Calculated properties

Zn₂GaO₂N (101̄0) surface (No. 186) by r2SCAN → ionization potential 5.2 eV
BeP₂ (111̄) surface (No. 15) by r2SCAN → ionization potential 5.2 eV
GeSiS₄ (100) surface (No. 14) by r2SCAN+rVV10 → ionization potential 6.6 eV
CsTeF₅ (210) surface (No. 62) by r2SCAN+rVV10 → ionization potential 7.5 eV
CdSiAsP (102) surface (No. 24) by r2SCAN+rVV10 → ionization potential 5.5 eV
Hf7TiO16 (P-1), (111) surface by r2SCAN → ionization potential 6.9 eV
WMo₂O₆ (110) surface (No. 136) by r2SCAN+U+rVV10 → ionization potential 5.2 eV
SrInSnH (112̄0) surface (No. 156) by r2SCAN+rVV10 → ionization potential 4.1 eV